| compound | space group | system | functional | ¹⁴N isotropic hyperfine coupling constant [MHz] | dipolar hyperfine coupling T of ¹⁴N (A∥ = A_iso + 2T) [MHz] | C_Q(¹⁴N) [MHz] | spin density integrated over the atom's Voronoi cell [electrons] |
|---|---|---|---|---|---|---|---|
| beta-Si3N4 | P6_3/m | Si-site vacancy, charge -1, spin 1/2, about C1 symmetry, nucleus: N with 2 Si at 1.69 Å, with the most spin | DD-PBE0 on HSE06 geometries | 32.7 | 37.0 | 5.45 | 0.798 |